Task: estimate the PBEsol result for TlCuAgInCl6 (R3).
Answer: incompressibility 18 GPa

Task: estimate the HSE06 result for Cs$_2$ZnCl$_2$Br$_2$ (I4/mmm).
Answer: incompressibility 14 GPa